With r2SCAN with spin–orbit coupling, we obtain for free holes in Bi2O3 (space group Pbcn, no. 60) a Seebeck coefficient S at T = 600 K and doping concentration 1e+18 cm⁻³ of 718 uV/K, a Seebeck coefficient S at T = 600 K and doping concentration 1e+19 cm⁻³ of 520 uV/K, a Seebeck coefficient S at T = 600 K and doping concentration 1e+20 cm⁻³ of 322 uV/K and a Seebeck coefficient S at T = 600 K and doping concentration 1e+21 cm⁻³ of 134 uV/K.
With HSE06 with spin–orbit coupling, we obtain for holes in La6WO12 (space group R-3) (remark: The holes are so heavy that they may hop rather than move in bands, which the calculation assumes) a Seebeck coefficient S at T = 600 K and doping concentration 1e+18 cm⁻³ of 827 uV/K, a Seebeck coefficient S at T = 600 K and doping concentration 1e+19 cm⁻³ of 628 uV/K, a Seebeck coefficient S at T = 600 K and doping concentration 1e+20 cm⁻³ of 430 uV/K and a Seebeck coefficient S at T = 600 K and doping concentration 1e+21 cm⁻³ of 230 uV/K.
With HSE06 with spin–orbit coupling, we obtain for electron carriers in Y2Ru3Ge5 (space group Ibam, no. 72) a Seebeck coefficient S at T = 600 K and doping concentration 1e+18 cm⁻³ of 8 uV/K, a Seebeck coefficient S at T = 600 K and doping concentration 1e+19 cm⁻³ of 7 uV/K, a Seebeck coefficient S at T = 600 K and doping concentration 1e+20 cm⁻³ of -1 uV/K and a Seebeck coefficient S at T = 600 K and doping concentration 1e+21 cm⁻³ of -19 uV/K.
Calculations on electron carriers in Li2BaMg2Ge2 (space group R-3m, no. 166) with HSE06 with spin–orbit coupling yield a Seebeck coefficient S at T = 600 K and doping concentration 1e+18 cm⁻³ of -50 uV/K, a Seebeck coefficient S at T = 600 K and doping concentration 1e+19 cm⁻³ of -59 uV/K, a Seebeck coefficient S at T = 600 K and doping concentration 1e+20 cm⁻³ of -109 uV/K and a Seebeck coefficient S at T = 600 K and doping concentration 1e+21 cm⁻³ of -54 uV/K.
Calculations on free holes in SrCaGe (space group Pnma, no. 62) with r2SCAN with spin–orbit coupling (remark: The undoped crystal's own electrons and holes change the coefficient by 10 μV/K or more up to 10¹⁸ per cm³ at 600 K and up to 10¹⁹ at 900 K, and the second set's often at heavier doping and lower temperature too. Those values, of which some even have their sign reversed, hang on the gap, and on giving electrons and holes the same relaxation time. r2SCAN usually makes a gap too narrow. HSE06 gives these bands a gap of 0.86 eV) yield a Seebeck coefficient S at T = 600 K and doping concentration 1e+18 cm⁻³ of 643 uV/K, a Seebeck coefficient S at T = 600 K and doping concentration 1e+19 cm⁻³ of 462 uV/K, a Seebeck coefficient S at T = 600 K and doping concentration 1e+20 cm⁻³ of 267 uV/K and a Seebeck coefficient S at T = 600 K and doping concentration 1e+21 cm⁻³ of 99 uV/K.
With HSE06 with spin–orbit coupling, we obtain for free holes in Th2O(PO4)2 (space group Cmce, no. 64) a Seebeck coefficient S at T = 600 K and doping concentration 1e+18 cm⁻³ of 728 uV/K, a Seebeck coefficient S at T = 600 K and doping concentration 1e+19 cm⁻³ of 530 uV/K, a Seebeck coefficient S at T = 600 K and doping concentration 1e+20 cm⁻³ of 334 uV/K and a Seebeck coefficient S at T = 600 K and doping concentration 1e+21 cm⁻³ of 154 uV/K.
Calculations on electrons in Ca5(AsO4)3F (space group P-1) with HSE06 with spin–orbit coupling yield a Seebeck coefficient S at T = 600 K and doping concentration 1e+18 cm⁻³ of -488 uV/K, a Seebeck coefficient S at T = 600 K and doping concentration 1e+19 cm⁻³ of -292 uV/K and a Seebeck coefficient S at T = 600 K and doping concentration 1e+20 cm⁻³ of -120 uV/K.
With r2SCAN with spin–orbit coupling, we obtain for electrons in PbTa2V2O11 (space group R-3m) a Seebeck coefficient S at T = 600 K and doping concentration 1e+18 cm⁻³ of -654 uV/K, a Seebeck coefficient S at T = 600 K and doping concentration 1e+19 cm⁻³ of -457 uV/K, a Seebeck coefficient S at T = 600 K and doping concentration 1e+20 cm⁻³ of -270 uV/K and a Seebeck coefficient S at T = 600 K and doping concentration 1e+21 cm⁻³ of -134 uV/K.
Calculations on electron carriers in Ba3BN3 (space group P4/mmm, no. 123) with r2SCAN with spin–orbit coupling (remark: The undoped crystal's own electrons and holes change the coefficient by 10 μV/K or more up to 10¹⁸ per cm³ at 900 K, and the second set's often at heavier doping and lower temperature too. Those values hang on the gap, and on giving electrons and holes the same relaxation time. r2SCAN usually makes a gap too narrow. HSE06 gives these bands a gap of 1.31 eV) yield a Seebeck coefficient S at T = 600 K and doping concentration 1e+18 cm⁻³ of -502 uV/K, a Seebeck coefficient S at T = 600 K and doping concentration 1e+19 cm⁻³ of -309 uV/K, a Seebeck coefficient S at T = 600 K and doping concentration 1e+20 cm⁻³ of -136 uV/K and a Seebeck coefficient S at T = 600 K and doping concentration 1e+21 cm⁻³ of -77 uV/K.
Calculations on holes in SrNbO2N (space group Ima2) with HSE06 with spin–orbit coupling yield a Seebeck coefficient S at T = 600 K and doping concentration 1e+18 cm⁻³ of 743 uV/K, a Seebeck coefficient S at T = 600 K and doping concentration 1e+19 cm⁻³ of 545 uV/K, a Seebeck coefficient S at T = 600 K and doping concentration 1e+20 cm⁻³ of 348 uV/K and a Seebeck coefficient S at T = 600 K and doping concentration 1e+21 cm⁻³ of 155 uV/K.
Calculations on free holes in Ta3O7F (space group Cmmm, no. 65) with HSE06 with spin–orbit coupling yield a Seebeck coefficient S at T = 600 K and doping concentration 1e+18 cm⁻³ of 754 uV/K, a Seebeck coefficient S at T = 600 K and doping concentration 1e+19 cm⁻³ of 556 uV/K, a Seebeck coefficient S at T = 600 K and doping concentration 1e+20 cm⁻³ of 358 uV/K and a Seebeck coefficient S at T = 600 K and doping concentration 1e+21 cm⁻³ of 165 uV/K.
Calculations on holes in Bi3NbO7 (space group C2221) with r2SCAN with spin–orbit coupling yield a Seebeck coefficient S at T = 600 K and doping concentration 1e+18 cm⁻³ of 765 uV/K, a Seebeck coefficient S at T = 600 K and doping concentration 1e+19 cm⁻³ of 567 uV/K, a Seebeck coefficient S at T = 600 K and doping concentration 1e+20 cm⁻³ of 369 uV/K and a Seebeck coefficient S at T = 600 K and doping concentration 1e+21 cm⁻³ of 173 uV/K.
Calculations on holes in Be2GeSiN4 (space group I-4) with r2SCAN with spin–orbit coupling yield a Seebeck coefficient S at T = 600 K and doping concentration 1e+18 cm⁻³ of 744 uV/K, a Seebeck coefficient S at T = 600 K and doping concentration 1e+19 cm⁻³ of 546 uV/K, a Seebeck coefficient S at T = 600 K and doping concentration 1e+20 cm⁻³ of 351 uV/K and a Seebeck coefficient S at T = 600 K and doping concentration 1e+21 cm⁻³ of 173 uV/K.
Calculations on electron carriers in CaAu2F12 (space group P-4m2, no. 115) with HSE06 with spin–orbit coupling yield a Seebeck coefficient S at T = 600 K and doping concentration 1e+18 cm⁻³ of -700 uV/K, a Seebeck coefficient S at T = 600 K and doping concentration 1e+19 cm⁻³ of -502 uV/K, a Seebeck coefficient S at T = 600 K and doping concentration 1e+20 cm⁻³ of -309 uV/K and a Seebeck coefficient S at T = 600 K and doping concentration 1e+21 cm⁻³ of -141 uV/K.
With HSE06 with spin–orbit coupling, we obtain for holes in Zr2Al4C5 (space group R-3m) a Seebeck coefficient S at T = 600 K and doping concentration 1e+18 cm⁻³ of -18 uV/K, a Seebeck coefficient S at T = 600 K and doping concentration 1e+19 cm⁻³ of -18 uV/K, a Seebeck coefficient S at T = 600 K and doping concentration 1e+20 cm⁻³ of -18 uV/K and a Seebeck coefficient S at T = 600 K and doping concentration 1e+21 cm⁻³ of -12 uV/K.
With HSE06 with spin–orbit coupling, we obtain for free holes in Sr3ZnO4 (space group Cmmm, no. 65) a Seebeck coefficient S at T = 600 K and doping concentration 1e+18 cm⁻³ of 787 uV/K, a Seebeck coefficient S at T = 600 K and doping concentration 1e+19 cm⁻³ of 589 uV/K, a Seebeck coefficient S at T = 600 K and doping concentration 1e+20 cm⁻³ of 393 uV/K and a Seebeck coefficient S at T = 600 K and doping concentration 1e+21 cm⁻³ of 212 uV/K.